Simulation summary

When the vacancy–N complex (v(O)–N(O)) in monoclinic hafnium oxide is calculated with r2SCAN (remark: the host may rearrange around N_O–v_O(+5); the host may rearrange around N_O(+3)), the Eb for N(O)^{•••} + v(O)^{••} ⇌ (N(O)–v(O))^{•••••} (positive if bound) is -0.59 eV.

We ran HSE06 on the (001) face of Cu3Sr2O4Br2 (I4/mmm) (top layer a half-occupied layer of Br, then Sr, from the bulk band edges) and found that its ionization potential (IP) is 6.44 eV.

When the (010) surface of Li(O2)4 (P2/m) (ending in 2 O over 2 O and LiO2) is calculated with r2SCAN+rVV10, the work function is 5.51 eV.

When Cs2PtN5O15 (P3221) is calculated with r2SCAN, the energy above hull (E_hull) is 2 meV/atom, the atomization energy per atom is 3.82 eV atom⁻¹, the crystal density is 3.48 g cm⁻³ and the DFT+SOC formation energy is -0.617 eV atom⁻¹.

When the (103) surface of Sc2SeS2 (Immm) (ending in S over Sc2Se, from the bulk band edges) is calculated with r2SCAN, the ionization potential (IP) is 5.82 eV.

When an Al atom occupying a Zn lattice site (Al(Zn)) in ZnMgSeS (R3m) is calculated with HSE06, the (+/0) defect level above the top of the valence band is 2.98 eV and the (+/0) defect level below the bottom of the conduction band is 0.04 eV.

We ran r2SCAN+rVV10 with HSE06 band edges on Sn on As's site in Ge2SiAs3 (C2/m) (site 4i at 0.34 0 0.95, in the growth that favours it most) and found that its defect formation enthalpy with the Fermi energy at midgap is 0.70 eV.

We ran r2SCAN on the (101) face of AlAu2Sr (Pnma) (top layer Sr, then Au) and found that its out-of-plane displacement of outer strontium atoms (positive away from the slab centre) is -0.23 angstrom.